Simulation summary

Calculations on the reaction RhCp(CO)2(g) + 12 H2O(g) → Rh(s) + 7 CO2(g) + 29/2 H2(g) with r2SCAN+rVV10//rev-vdW-DF2 (remark: this method missed its lab check, putting depositions too far uphill) yield a ΔE_elec of reaction of 4.83 eV, a ΔrG at 200 °C, pi = 1 bar for every gas of -1.69 eV, a ΔrG at 300 °C, pi = 1 bar for every gas of -2.53 eV and a ΔrG at 400 °C, pi = 1 bar for every gas of -3.41 eV.
Calculations on the gas-phase dissociative ionization e⁻ + Sc(vinyl)Cl2 → ScCl2 + C2H3⁺ + 2 e⁻ with ωB97M-V//ωB97X-D3(BJ) (remark: not checked against measurements; unsure, as CCSD(T) disagrees) yield a 0 K thermochemical threshold energy of 11.96 eV.